Simulation summary

When the SiGe(10-10) surface [R-3m, No. 166] (6.9 Å film with H-terminated surfaces) is calculated with GGA-PBE, the conduction band minimum below the vacuum level is 3.42 eV.